DFT results

SOGGA run on TaNbAu8 (space group Cmmm) finished: heat of formation = -0.10 eV/atom
HSE run on AuTe2Ti6 (space group P-62m) finished: theoretical band gap Eg = 0.00 eV